PBE+D3 gives orthorhombic ordered Sn0.5Si0.5O2 [Cmmm, #65] (+3% biaxial strain in (001), no Poisson relaxation) (remark: without LO-TO splitting) a highest phonon wavenumber at q = 0 (without LO–TO splitting) of 730 cm⁻¹.
PBEsol predicts that orthorhombic Hf2YZr [Pmm2, #25] (uniaxially strained by +2.4% along [001]) (remark: without LO-TO splitting) has a highest phonon wavenumber at q = 0 (without LO–TO splitting) of 168 cm⁻¹.
LDA predicts that TiSiS2 [Pmm2] (remark: without LO-TO splitting) has a highest phonon wavenumber at q = 0 (without LO–TO splitting) of 335 cm⁻¹.
r²SCAN gives α-titanium [P6_3/mmc, #194] (+1.5% biaxial strain in (0001), no Poisson relaxation) (remark: without LO-TO splitting) a highest phonon wavenumber at q = 0 (without LO–TO splitting) of 163 cm⁻¹.